Simulation summary

1. Si2N2O (Cmc21), vacancy of O, charge 0: r²SCAN (remark: the vacancy's electrons may be shared out unevenly) average Bader charge of 2 Si atoms 1.4 Å from the defect center 2.30 e, average Bader charge of 2 N atoms 2.5 Å from the defect center -2.30 e, average Bader charge of 4 N atoms 2.7 Å from the defect center -2.30 e, average Bader charge of 2 Si atoms 3.4 Å from the defect center 3.12 e, average Bader charge of 2 O atoms 3.4 Å from the defect center -1.64 e, N Bader charge (one atom, 3.5 Å from the defect center) -2.31 e
2. bare, unpassivated (110) RuAl, Si atom (bonded to 3 C and Cl) of intact adsorbed SiMe3Cl, surface concentration Γ = 1.00 nm⁻²: r2SCAN on r2SCAN+rVV10 geometries (remark: at best metastable, as a reacted form is lower; the hole is probably overscreened in this small cell) Si Bader charge (core-hole state, incl. hole charge) 1.82 e, increase in the adsorbate's Bader electron population with the core hole (an overestimate of the charge transfer) 0.50
3. Si₃N₄ (P6₃/m, No. 176), β-Si₃N₄ prototype: r²SCAN Bader charge of Si (on the site beside 4 N) 3.11 e, Bader charge of N (on the site beside 3 Si) -2.33 e
4. 4H-SiC (P6₃mc, No. 186), F_C-V_Si associate, 4H polytype, -1 charge state, Si site with 4 C neighbors at 1.88–1.89 Å and C site with 4 Si neighbors at 1.88–1.90 Å: r²SCAN Si Bader charge (one atom, 3.3 Å from the defect center) 2.74 e, average Bader charge of 2 C atoms 3.8 Å from the defect center -2.73 e, Si Bader charge (one atom, 3.9 Å from the defect center) 2.74 e, average Bader charge of 2 Si atoms 4.0 Å from the defect center 2.75 e